Computed values

regular Al-O bond near the interface of Al₂O₃-covered Ge(001), 0.9 Å into the amorphous Al2O3 from interface 1, the upper (001) face of Ge against Al2O3, total charge 0, reaction: Al-O + H2O → Al-OH + H-O by r²SCAN+rVV10 (remark: one path at one site in one model; an end point may not be fully relaxed; more than one step, with one saddle converged; not checked against measurements) => TS energy referenced to the separated reactants, neutral site and gas-phase H₂O -0.07 eV